- Na2PtF6 (P321): DFT-r2SCAN highest polar longitudinal frequency 618 cm-1